Calculated properties

formula & symmetry & system & theory & remark & result \\
\hline
molybdenum (Mo) & Im-3m & N interstitial migration & RPBE on rescaled r2SCAN geometries & the same calculation in r2SCAN missed its lab check on diffusivities & migration barrier for 3D diffusion without ZPE correction 0.75 eV; 3D diffusion barrier with r2SCAN zero-point correction 0.73 eV \\
titanium disilicide (TiSi2) & Fddd & He interstitial migration & r2SCAN+rVV10 on rescaled r2SCAN geometries & not checked against measurements & migration barrier for 3D diffusion without ZPE correction 0.27 eV; 3D diffusion barrier with r2SCAN zero-point correction 0.23 eV \\
platinum dialuminide (PtAl2) & Fm-3m & H interstitial migration & r²SCAN & not checked against measurements; the saddle has a very soft mode, so its vibrations are rough & migration energy for three-dimensional diffusion including zero-point energy 0.20 eV \\
intermetallic Mo3Al & Pm-3n & H interstitial migration & PBEsol on rescaled r2SCAN geometries & not checked against measurements & migration barrier for 3D diffusion without ZPE correction 0.35 eV; 3D diffusion barrier with r2SCAN zero-point correction 0.34 eV \\
titanium aluminum nitride TiAlN2 & I41/amd & F interstitial migration, at rest F takes a site of N and pushes that atom out & r²SCAN & not checked against measurements; reaching this path from the most stable site may cost more & migration barrier for 3D diffusion without ZPE correction 0.92 eV; migration energy for three-dimensional diffusion including zero-point energy 0.93 eV \\
nickel monoaluminide (NiAl) & Pm-3m & O interstitial migration & r²SCAN & not checked against measurements & migration barrier for 3D diffusion without ZPE correction 0.06 eV; migration energy for three-dimensional diffusion including zero-point energy 0.04 eV \\
titanium (Ti) & P63/mmc & B interstitial migration & RPBE on rescaled r2SCAN geometries & the same calculation in r2SCAN missed its lab check on diffusivities & migration barrier for 3D diffusion without ZPE correction 1.39 eV; 3D diffusion barrier with r2SCAN zero-point correction 1.35 eV \\
copper dialuminide (CuAl2) & I4/mcm & Ar interstitial migration & r2SCAN+rVV10 on rescaled r2SCAN geometries & not checked against measurements; the small cell strains the interstitial, raising its energy; the small cell strains the saddle, raising its energy & migration barrier for 3D diffusion without ZPE correction 1.95 eV; 3D diffusion barrier with r2SCAN zero-point correction 1.94 eV \\
trinickel silicide (Ni3Si) & Pm-3m & B interstitial migration & RPBE on rescaled r2SCAN geometries & not checked against measurements & migration barrier for 3D diffusion without ZPE correction 1.30 eV; 3D diffusion barrier with r2SCAN zero-point correction 1.25 eV \\
Ru & P63/mmc & H migration by the interstitial mechanism & r²SCAN & this method missed its lab check on activation energies & migration barrier for 3D diffusion without ZPE correction 0.67 eV; migration energy for three-dimensional diffusion including zero-point energy 0.72 eV \\
vanadium (V) & Im-3m & H interstitial migration & r²SCAN & this method missed its lab check on activation energies; run without spin, though r2SCAN would give the crystal moments & migration barrier for 3D diffusion without ZPE correction 0.10 eV; migration energy for three-dimensional diffusion including zero-point energy 0.05 eV \\
Co & P63/mmc & N migration by the interstitial mechanism, ferromagnetic & r2SCAN on rescaled RPBE geometries & the same calculation in RPBE missed its lab check on diffusivities; this functional tends to overestimate metals' moments & migration barrier for 3D diffusion without ZPE correction 1.53 eV; ZPE-corrected 3D migration barrier (ZPE from RPBE) 1.51 eV \\
Ni & Fm-3m & C migration by the interstitial mechanism, ferromagnetic & RPBE & this method missed its lab check on diffusivities & migration barrier for 3D diffusion without ZPE correction 1.61 eV; migration energy for three-dimensional diffusion including zero-point energy 1.57 eV \\
titanium trialuminide (TiAl3) & I4/mmm & H interstitial migration & PBEsol on rescaled r2SCAN geometries & not checked against measurements & migration barrier for 3D diffusion without ZPE correction 0.97 eV; 3D diffusion barrier with r2SCAN zero-point correction 0.96 eV \\
vanadium aluminum carbide (V2AlC) & P63/mmc & H interstitial migration & RPBE on rescaled r2SCAN geometries & not checked against measurements & migration barrier for 3D diffusion without ZPE correction 2.03 eV; 3D diffusion barrier with r2SCAN zero-point correction 2.13 eV \\
platinum (Pt) & Fm-3m & H interstitial migration & r²SCAN & this method missed its lab check on activation energies; run without spin, though r2SCAN would give the crystal moments & migration barrier for 3D diffusion without ZPE correction 0.11 eV; migration energy for three-dimensional diffusion including zero-point energy 0.09 eV \\
zirconium (Zr) & P63/mmc & N interstitial migration & RPBE on rescaled r2SCAN geometries & the same calculation in r2SCAN missed its lab check on diffusivities & migration barrier for 3D diffusion without ZPE correction 2.23 eV; 3D diffusion barrier with r2SCAN zero-point correction 2.21 eV \\
titanium nitride (TiN) & Fm-3m & B interstitial migration & PBEsol on rescaled r2SCAN geometries & not checked against measurements & migration barrier for 3D diffusion without ZPE correction 1.29 eV; 3D diffusion barrier with r2SCAN zero-point correction 1.30 eV \\
tantalum hemicarbide (Ta2C) & P-3m1 & H interstitial migration & PBEsol on rescaled r2SCAN geometries & not checked against measurements & migration barrier for 3D diffusion without ZPE correction 2.80 eV; 3D diffusion barrier with r2SCAN zero-point correction 2.90 eV \\
rhodium (Rh) & Fm-3m & I interstitial migration, on the way I takes a site of Rh and pushes that atom out & r²SCAN & not checked against measurements; the small cell strains the interstitial, raising its energy; the small cell strains the saddle, raising its energy; the barrier differs much at the rougher settings that chose the path & migration barrier for 3D diffusion without ZPE correction 0.85 eV; migration energy for three-dimensional diffusion including zero-point energy 0.82 eV \\
cobalt aluminide (CoAl) & Pm-3m & Cl interstitial migration & r²SCAN & not checked against measurements; run without spin, though r2SCAN would give the crystal moments; the small cell strains the interstitial, raising its energy; the small cell strains the saddle, raising its energy & migration barrier for 3D diffusion without ZPE correction 0.31 eV; migration energy for three-dimensional diffusion including zero-point energy 0.29 eV \\
TiAl & P4/mmm & H migration by the interstitial mechanism & r²SCAN & not checked against measurements; run without spin, though r2SCAN would give the crystal moments & migration barrier for 3D diffusion without ZPE correction 0.86 eV; migration energy for three-dimensional diffusion including zero-point energy 0.87 eV \\
trimolybdenum silicide (Mo3Si) & Pm-3n & F interstitial migration & PBEsol on rescaled r2SCAN geometries & not checked against measurements & migration barrier for 3D diffusion without ZPE correction 0.23 eV; 3D diffusion barrier with r2SCAN zero-point correction 0.22 eV \\
tungsten carbide (WC) & P-6m2 & H interstitial migration & r²SCAN & not checked against measurements & migration barrier for 3D diffusion without ZPE correction 1.42 eV; migration energy for three-dimensional diffusion including zero-point energy 1.44 eV \\
ruthenium aluminide (RuAl) & Pm-3m & Ar interstitial migration & PBEsol on rescaled r2SCAN geometries & not checked against measurements; the small cell strains the interstitial, raising its energy; the small cell strains the saddle, raising its energy; the barrier differs much at the rougher settings that chose the path & migration barrier for 3D diffusion without ZPE correction 0.12 eV; 3D diffusion barrier with r2SCAN zero-point correction 0.11 eV \\
palladium silicide (Pd2Si) & P-62m & H interstitial migration & r²SCAN & not checked against measurements & migration barrier for 3D diffusion without ZPE correction 0.44 eV; migration energy for three-dimensional diffusion including zero-point energy 0.43 eV \\
tungsten (W) & Im-3m & Cl interstitial migration & PBEsol on rescaled r2SCAN geometries & not checked against measurements & migration barrier for 3D diffusion without ZPE correction 0.17 eV; 3D diffusion barrier with r2SCAN zero-point correction 0.15 eV \\